DFT results

fluorite-type CoSi2 [Fm-3m] by r2SCAN+rVV10 → cohesive energy 5.29 eV per atom [experiment: cohesive energy = 341.1 kcal/mol (latent heat of sublimation)]
alpha-LiIO3 by r2SCAN+rVV10 → cohesive energy 3.38 eV per atom
haydeeite (Cu3MgO6H6Cl2) by DFT (r2SCAN) → cohesive energy 3.81 eV per atom
LiGdF4 [I41/a] by DFT (r2SCAN) → cohesive energy 5.50 eV per atom
orthorhombic ThSi [Pnma] by DFT (r2SCAN) → cohesive energy 6.02 eV per atom
cubic OsSe2 [Pa-3] by DFT (r2SCAN) → cohesive energy 4.66 eV per atom [experiment: cohesive energy = 4.42 eV per atom (heats of formation)]
KCu4AsS4 [P21] by r2SCAN+rVV10 → cohesive energy 3.75 eV per atom
B11 AgZr [P4/nmm] by r2SCAN+rVV10 → cohesive energy 4.70 eV per atom